DFT results

Compound; Symmetry; Case; Method; Remark; Result
SnO, doped with 10^18.75 cm⁻³ Tl, grown at 300 °C with anion share 1; -; -; our DFT code (r2SCAN); an upper limit; log10 of the compensating charge per cm³ 12
geikielite (TiMgO3); #148; (10-14) face; r2SCAN+rVV10; -; "semilocal ionisation energy 7.68 eV; semilocal electron affinity 3.62 eV"
zinc-doped AlSb with a dopant concentration of 10^19.3 cm⁻³, annealed at 350 °C after growth at 400 °C, an anion share of 0.45 and a hydrogen partial pressure of 10^−3 bar; -; -; VASP (PBEsol); -; "log10 of the holes per cm³ 19.30; acceptor level 0.0303 eV; supersaturation -0.144 eV"
KHF2; #58; -; HSE06; -; calculated band gap 9.1 eV
Pr2SiO4CN2; #2; calcium substitutional on praseodymium (Ca_Pr); the study of a defect (r2SCAN, against HSE06's band edges, with one trapped carrier's self-interaction removed); -; "defect's classical barrier to capture 3.55 eV; peak energy of the acceptor's emission 3.37 eV; defect's formation energy in mid-gap, under the growth that favours it 1.24 eV"
BiSbCl6; #146; -; HSE06+D3; -; calculated band gap 4.0 eV
Sr5Ge3; I4/mcm; -; PBE; -; formation energy -0.6 eV per atom
YNiSn; Pnma; -; PBE; -; formation energy -0.7 eV per atom
PbPt3B; #99; -; r²SCAN; -; volume 16 Å³ per atom
CuEu; #221; -; r²SCAN; -; "density 7.64 g/cm³; energy above competing phases 77 meV/atom; cohesive energy 3.08 eV/atom; states at Fermi level 1.02 per eV per atom"
isolated Sn center in HfO2:Sn for Δμ(O) = −1 eV; -; -; HSE06; -; "depth of the first electron 0.812 eV; optical depth of the first electron 2.05 eV; binding energy 0.000 eV"
singly negative NV centre with back-site carbon in zinc-blende SiC subjected to a lattice strain of (−1.3, −2, +1.5) percent; -; -; our DFT code (PBE, 216 sites); -; "zero-field splitting D 1122 MHz; rhombic splitting E 211 MHz; contact coupling a of ¹³C at C1 55.4 MHz; dipolar coupling b of ¹³C at C1 28.5 MHz"
Si: the Si(001) surface with 2 Ge, 1 Sb and 1 Si added, structure 24cbec; -; -; r²SCAN; -; energy from the start -1.99 eV
AlTiB4; #191; -; r²SCAN; -; "density 3.84 g/cm³; cohesive energy 6.03 eV/atom; states at Fermi level 0.279 per eV per atom"
LaCuSn; P-6m2; -; r²SCAN; -; "density 7.01 g/cm³; cohesive energy 4.33 eV/atom; states at Fermi level 0.615 per eV per atom"
SrTaN2; R-3m; (10-14) surface; r²SCAN; -; surface energy 0.8 J/m²
Pd2Ac3As2; #166; -; r²SCAN; -; "density 8.38 g/cm³; energy above competing phases 44 meV/atom; cohesive energy 4.83 eV/atom; states at Fermi level 0.25 per eV per atom"
Zr3Sn2C2; P-3m1; compare: mixture; PBE against the same mixture; -; energy in PBE above the mixture of its competing phases 35 meV per atom
GaReHf2; #225; -; a learned potential, on a structure that the potential relaxed and DFT didn't; -; "volume by a learned potential, on a structure that it relaxed and DFT didn't 17.82 Å³ per atom; formation energy by a learned potential, on a structure that it relaxed and DFT didn't -0.374 eV per atom; energy above rivals by a learned potential, on a structure that it relaxed and DFT didn't 115 meV per atom"
SiC: 4H-SiC with 3 C added and 1 Si removed, structure 1ddd65; -; -; r²SCAN; -; energy from the start -5.16 eV
400 °C-annealed InAs with a GaAs content of 47% and zinc doping of 10^19.3 cm⁻³ (growth conditions: 850 °C, anion share 0.2, 10^−1 bar hydrogen); -; -; VASP (PBEsol); -; "log10 of the holes per cm³ 19.30; acceptor level 0.0181 eV; supersaturation -0.550 eV"
Sr2PCl; #227; -; r2SCAN+rVV10; -; formation energy -2.0 eV per atom
CaCsAs; #194; -; HSE06; -; calculated least direct gap 0.95 eV
CoKS2; #164; -; r2SCAN+rVV10; -; "density 3.70 g/cm³; energy above competing phases 31 meV/atom; cohesive energy 3.84 eV/atom"
ReNaN2; #160; -; HSE06; -; calculated least direct gap 2.69 eV
LiPtGa2; Fm-3m; -; PBE; -; formation energy -0.6 eV per atom
PbRhBa; #129; -; PBE; -; "density 8.05 g/cm³; energy above competing phases 43 meV/atom; cohesive energy 3.88 eV/atom; states at Fermi level 1.47 per eV per atom"
NbScDy2O7; #74; -; r²SCAN; -; volume 13 Å³ per atom
(110)-oriented B2 BePd surface; #221; -; PBE; -; surface energy 1.6 J/m²
GeSi7C8; Pm; -; r²SCAN; -; formation energy -0.2 eV per atom
Ti3PtPb4O12; #107; -; r²SCAN; -; "density 8.87 g/cm³; energy above competing phases 33 meV/atom; cohesive energy 5.36 eV/atom"
MoB2P4; #160; -; r²SCAN; -; volume 14 Å³ per atom